Computed values

gas-phase reaction CF → C + F / PBE0-D3(BJ) / length of the C-F bond to the dissociating ligand before dissociation 1.269 Å / summed Wiberg-Mayer bond order to the departing ligand 1.35 / k_rel (relaxed force constant) of the bond undergoing dissociation 769 N/m / net Bader charge on the leaving group in the reactant -0.68 e / vertical bond dissociation energy, electronic energy only 562 kJ/mol